DFT results

Ca$_{6}$GaAu$_{7}$ (P1), middle pair / GGA-PBEsol (remark: doubtful: the cells may differ in a second way, such as a distortion that only some of them made, so their differences needn't come from the stated change) / E(pair) − E(isolated defects): -0.234 eV
SrAg4Zn (P-6m2) / r²SCAN / single-crystal elastic constant C33: 115.7 GPa / single-crystal elastic constant C44: 23.18 GPa / Poisson's ratio ν$_{H}$ in the Hill approximation: 0.337 / longitudinal acoustic velocity (polycrystalline average): 3.667 km/s / isotropic aggregate V$_{S}$: 1.820 km/s / Debye temperature (elastic): 220.1 K
WMoSe$_{3}$Te (P$\bar{3}$m1) / SevenNet-l3i5+D3(BJ) (machine-learned potential) / heat of formation: -0.50 eV/atom
D019 MoIr$_{3}$, Mn replacing Ir, 1 in 18 / r²SCAN / cell parameter a: 5.483 angstrom / length of lattice vector c: 4.374 angstrom / mean dopant-site bond length (CN = 12): 2.688 angstrom / ΔV$_{atom}$/V$_{atom}$: -0.939 %
Ba$_{2}$MgAg$_{3}$Sn$_{4}$ (C222) / HSE12 / DOS within ~0.4 eV of E$_{F}$: 0.339 states/eV per atom
Sc$_{2}$Cu$_{2}$Bi (P4/mbm), (101) surface, 10.0 Å film / GGA-PBEsol / surface energy σ: 1.33 J m-2
Zr$_{4}$GaSnC$_{2}$ (P$\bar{6}$m2), neutral Sn antisite on the Ga site, 32-atom cell, from the pure elements / LDA (remark: doubtful: it includes the strain energy of another functional's geometry) / ΔE$_{f}$: -0.58 eV
CsCo$_{2}$S$_{2}$ (I4/mmm), (100) surface, 7.4 Å film / LDA (remark: doubtful: it includes the strain energy of another functional's geometry) / surface energy σ: 0.66 J m-2
Ba3LaO4 (C2/m), (010) surface, 7.5 Å film / HSE06 (remark: doubtful: it includes the strain energy of another functional's geometry) / surface energy σ: 0.60 J m-2
Zr$_{4}$NiS$_{8}$ (C2/m), (100) surface, 12.5 Å film / HSE06 (remark: doubtful) / work function Φ: 3.51 eV
Zr$_{3}$AlN, thin film exposing the (110) face, about 10 Å thick, with In for the outermost Al / HISS / theoretical VBM–CBM gap: 0.00 eV
In$_{3}$Ga$_{3}$As$_{2}$Sb$_{4}$ (P3m1), neutral missing Ga atom (site 3 of 3), 36-atom cell / PBE0 (remark: doubtful) / total spin moment per cell: 1 μ_B
Rb$_{2}$BaCd$_{2}$SeS$_{3}$ (Cm) / HSE06 / crystal density: 4.001 g/cm^3 / mean nearest-neighbor separation: 2.836 angstrom / cell parameter a: 17.06 angstrom / b lattice parameter: 4.383 angstrom / length of lattice vector c: 8.691 angstrom / cell angle beta (conventional cell): 115.2 °
Hg2ZnCd3S2Se4 (P1) / Stillinger-Weber (force field) / B$_{0}$: 59 GPa
TiMn$_{2}$Ga$_{5}$ (I4/mmm) / HSE06 / theoretical VBM–CBM gap: 0.00 eV
BaO (barium oxide) (P6$_{3}$/mmc), (10$\bar{1}$0) surface, 3.9 Å film / HSEsol (remark: doubtful: it includes the strain energy of another functional's geometry) / surface energy σ: 0.42 J m-2